First-principles data

Compound & Symmetry & System & Theory & Remark & Result \\
\hline
InAl5N6 & R3 & neutral N vacancy (site 4 of 4), 24-atom cell & GGA-PBEsol & - & M$_{tot}$ per cell 0.914 μB; maximum atom-resolved spin moment 0.056 μB \\
rocksalt indium phosphide & Fm-3m & (110) surface plane, 5.9 Å film & GGA-PBE & - & mean NN distance 2.710 Å; geometric slab thickness excluding atomic radii 3.814 Å; minimum distance between any two atoms 2.689 Å \\
trigonal MoSeTe & P3m1 & ultrathin sheet, 2 layers & PW91 & doubtful & E$_{vac}$ − E$_{VBM}$ 5.4 eV \\
InGaAl2Sb4 & No. 115 & - & GGA-PBE & - & length of lattice vector a 4.475 Å; c-axis length 12.64 Å \\